Calculated properties

Crystal & Symmetry & Case & Theory & Remark & Harmonic average of the effective mass of holes over crystal directions [m0] \\
\hline
copper barium tin selenide & Ama2, orthorhombic & -3% biaxial strain parallel to (001) & DFT-PBE & doubtful & 1.166 \\
GeSi5N8 & I-4, tetragonal & -1.5% biaxial strain parallel to (001) & GFN1-xTB (tight binding) & doubtful & 2.399 \\
ZrCs2Cl3I3 & R3m, rhombohedral & - & DFT-PBE & - & 0.706 \\
HgZn6Te7 & R3m, rhombohedral & - & r2SCAN+D3(BJ) & - & 0.272 \\